Calculated properties

According to r2SCAN+rVV10, Pb31VSe32 (space group Pm-3m, No. 221) has a shear elastic modulus of 30 GPa and a Young modulus of 77 GPa.

According to r²SCAN, Ca3Be2Si4 (space group P-62m, No. 189) has a shear elastic modulus of 60 GPa and a Young modulus of 140 GPa.

According to r²SCAN, Sr2Ga2F10·H2O (space group Cmce) has a shear elastic modulus of 35 GPa and a Young modulus of 91 GPa.

According to r²SCAN, Mg4Au3Ge (space group P4/mmm, No. 123) has a shear elastic modulus of 25 GPa and a Young modulus of 68 GPa.

According to r2SCAN+rVV10, Tl2HfO3 (space group P21/m) has a shear elastic modulus of 16 GPa and a Young modulus of 43 GPa.

According to r2SCAN+rVV10, ZnGa2GeAs4 (space group I-42m) has a shear elastic modulus of 46 GPa and a Young modulus of 114 GPa.

According to r²SCAN, Bi25O38 (space group P1, No. 1) has a shear elastic modulus of 28 GPa and a Young modulus of 69 GPa.

At the r²SCAN level, Ba2CoSi2O7 (space group P-421m) shows a shear elastic modulus of 39 GPa and a Young modulus of 104 GPa.

According to r²SCAN, Ca3Al2O6 (space group P21) has a shear elastic modulus of 41 GPa and a Young modulus of 105 GPa. When Ca3Al2O6 (Pa-3) is measured, the Young's modulus is 145 GPa.

According to r2SCAN+rVV10, Rb2Cu2ZrS4 (space group P42/mcm, No. 132) has a shear elastic modulus of 22 GPa and a Young modulus of 55 GPa.

At the r²SCAN level, Fe3Co3Sn2 (space group Pmmm) shows a shear elastic modulus of 80 GPa and a Young modulus of 204 GPa.

At the r²SCAN level, Fe3ZnB2 (space group C2/m, No. 12) shows a shear elastic modulus of 113 GPa and a Young modulus of 283 GPa.

According to PBEsol, VMoC (space group P3m1, No. 156) has a shear elastic modulus of 154 GPa and a Young modulus of 387 GPa.

According to r²SCAN, Ba2MgSi2O7 (space group C2/c) has a shear elastic modulus of 37 GPa and a Young modulus of 96 GPa.

At the r²SCAN level, ordered SrGa1.5Al0.5 (space group P-6m2, No. 187) shows a shear elastic modulus of 35 GPa and a Young modulus of 84 GPa.

At the r²SCAN level, CuMg2GaS4 (space group Pmn21, No. 31) shows a shear elastic modulus of 26 GPa and a Young modulus of 69 GPa.